First-principles data

## HfF4(100), reaction Hf* + 4 F* + N2H4(g) → Hf vacancy + HfF4(N2H4)(g) at a top Hf atom (originally bonded to 6 F), 1.52 nm² cell
r2SCAN+rVV10 results
remark: not checked against measurements
overall reaction energy per removed atom: 2.48 eV

## bare MgO(100), etch step COF2(g) → COF (on 1 Mg and 1 O) + F (on 2 Mg), with the surface's Mg-O parted (COF2 breaking its C-F bond), 1.41 nm² cell
r2SCAN+rVV10 results
remark: the saddle covers only a later part of the step; the saddle may be that of another motion; so low a frequency is only rough
lower bound on the magnitude of the TS imaginary frequency: 94 1/cm

## beta-ZrF4 (-111), reaction ZrI2* + F* + SiI4(g) → ZrI3* + SiFI3(g) at a top Zr atom (originally bonded to 6 F), surface unit cell of 1.80 nm²
HSE06-D3(BJ)//r2SCAN+rVV10 results
remark: not checked against measurements
ligand uptake energy (negative = exothermic): -0.05 eV

## diamond (C), S–C defect pair (S_{C}–C_{i}), charge +1, spin 1/2, about C1 symmetry, nucleus: S with 5 C at 1.65 to 1.78 Å, part of the defect, 2.79 Å from the atom with the most spin
r2SCAN on HSE06 geometries results
³³S nuclear quadrupole coupling constant: 6.39 MHz
Voronoi atomic spin population ρ: 0.014 electrons

## the gas-phase protolysis Cu(hfac)(cod) + HI → Cu(cod)I + Hhfac, Hhfac: hexafluoroacetylacetone (enol), cod: 1,5-cyclooctadiene, hfac: hexafluoroacetylacetonate
transition-state theory with Eckart tunneling on ωB97M-V//ωB97X-D3(BJ) results
remark: this method missed its lab check on rates
log10(k_∞/cm³ molecule⁻¹ s⁻¹) at 100 °C: -15.4
log10(k_∞/cm³ molecule⁻¹ s⁻¹) at 200 °C: -15.0
log10(k_∞/cm³ molecule⁻¹ s⁻¹) at 300 °C: -14.8
log10(k_∞/cm³ molecule⁻¹ s⁻¹) at 400 °C: -14.6

## ordered In0.25Al0.75As (P-43m, no. 215), substitutional Li on the Al site, alloy with an ordered atomic arrangement
HSE06 results
remark: this charge state isn't settled
shortest Li–As bond length, q = +1: 2.55 Å
off-center distance of the Li dopant, charge state +1: 0.19 Å

## a-In–Ga–Zn–O with cation ratio In:Ga:Zn = 1:4:1, O atom (bonded to 3 Ga at 1.84 to 2.02 Å), pristine, quenched model 3
r2SCAN with semicore states results
remark: such values missed their lab check; a learned potential made the glass
¹⁷O quadrupole coupling C_Q (eQV_zz/h): 6.26 MHz

## silicon (100)-(2×1) surface with one OH group and one hydrogen atom per dimer and the groups lined up on one side of the row, gain peak (mostly the twist of CH2 bonded to C and N) in the infrared difference spectrum (after less before, reacting groups only, field normal to the surface, 20 cm-1 line width) of the step O-H* + Hf(NEtMe)4 → O-Hf(NEtMe)3* + HNEtMe, 1.2 nm² supercell
r2SCAN+rVV10 results
remark: not checked against measurements; the product may have lower forms
ΔI_IR gained per cell (equal-height single line): 6.7 km/mol

## CH3 adsorbed on Rh(211) precovered with 1.7 hfac per nm², 1.78 nm² cell, hfac: hexafluoroacetylacetonate
RPBE//rev-vdW-DF2 results
remark: the same calculation in rev-vdW-DF2 missed its lab check on clean surfaces; the layer has a lower arrangement that the search missed; the search may have missed a lower arrangement of the layer
adsorption energy ΔE_ads (exothermic negative): -1.92 eV

## a-In–Ga–Zn–O with cation ratio In:Ga:Zn = 2:1:1, O atom (bonded to 1 In, 1 Ga and 1 Zn; 3.71 Å from the defect) at an O vacancy holding two H (charge +2; as one H on metal and a hydroxyl; the missing O was bonded to 1 In, 2 Ga and 1 Zn; nearest metals Ga at 1.7 Å, Zn at 2.0 Å, In at 2.2 Å, Ga at 2.9 Å and In at 3.8 Å)
r2SCAN results
remark: such values missed their lab check; a learned potential made the glass
¹⁷O quadrupole coupling C_Q (eQV_zz/h): 4.98 MHz
asymmetry η_Q of the quadrupole coupling tensor: 0.83

## the aqueous cleavage of the Si-N bond of Si(OH)3-NHSiH3 (a cluster model of silicon nitride) by water, no further explicit waters, etchant at 1 mol/L, direct path with no adduct
r2SCAN-D4/SMD//B3LYP-D4 results
remark: this method missed its lab check; the change with temperature is unreliable; ωB97M-V's Si-N barriers are far below those from measured etch rates
decadic logarithm of the Eyring–Polanyi rate per bond in s⁻¹ at 80 °C in neat water: -5.7
decadic logarithm of the Eyring–Polanyi rate per bond in s⁻¹ at 160 °C in neat water: -3.0

## amorphous Nb2O5, reaction Nb-O + NH3 → Nb-NH2 + H-O of one molecule with one Nb-O bond, at one 3.39 Å bond picked for a low transition state, with the attacked Nb bonded to 5 O, and the leaving O to 2 Nb at angles of 113° and 134° to the bond, with the molecule beside it, before it reacts
r2SCAN+rVV10 results
remark: a learned potential made the glass; other bonds change too
Bader atomic charge Q of the attacked niobium centre: 2.76 e
net atomic charge of the leaving O from Bader analysis: -1.08 e
net atomic charge of the molecule's N from Bader analysis: -1.26 e
atoms-in-molecules (AIM) net charge of the transferred hydrogen: 0.47 e

## Ti interstitial in a-Si3N4, net charge +3, Fermi energy at midgap, cell average over ground-state sites
PBEsol on r2SCAN geometries results
remark: not checked against measurements; a learned potential made the glass; the guest binds to a flaw of the glass in some cells; this method may prefer other sites
solution energy with respect to elemental bulk Ti: 0.97 eV
insertion energy relative to an isolated Ti atom: -4.86 eV

## bare Ag(111), ordered monolayer of the carboxylic acid C13H23F3O2 (R-COOH → RCOO* + ½ H2, R = 12,12,12-trifluorododecyl)
BEEF-vdW on rev-vdW-DF2 geometries results
remark: not checked against measurements; a small difference, which magnifies errors
reaction energy per additional molecule as coverage goes from 3.47 to 3.97 nm⁻² (negative if favourable): -0.9 eV
reaction energy per additional molecule as coverage goes from 3.97 to 4.63 nm⁻² (negative if favourable): 0.2 eV

## a-In–Ga–Zn–O with cation ratio In:Ga:Zn = 2:1:3, In atom (bonded to 6 O; 2.49 Å from the defect) at interstitial H (charge +1; as a hydroxyl; nearest metals Ga at 2.4 Å, In at 2.5 Å, Zn at 2.6 Å, Zn at 2.7 Å and In at 3.2 Å)
r2SCAN results
remark: such values missed their lab check, which had only other elements; a learned potential made the glass; includes a lasting rearrangement of the glass
C_Q(¹¹⁵In): 174 MHz
asymmetry η_Q of the quadrupole coupling tensor: 0.84

## gaseous Ni(Me-amd)(HCOO), Me-amd: N,N'-dimethylacetamidinate
PBE0-D3(BJ)//ωB97X-D3(BJ) results
remark: spin-contaminated
ΔE_ST (triplet minus singlet): 2.0 kJ/mol